monoclinic LiMoBr₆ [C2/m] by r2SCAN+U+rVV10 -> net magnetization 0.053 T
Cu2GeS3 [Cmc21] by r2SCAN shifted to the HSE06 gap -> calculated excess of the optical onset over the energy gap 0.02 eV, optical absorption edge at 10 μm⁻¹ (direct transitions only) 2.09 eV, direct optical absorption coefficient α at λ = 589 nm 11 per μm, theoretical maximum power conversion efficiency of a 0.5 μm thick solar cell from direct absorption 31.2 %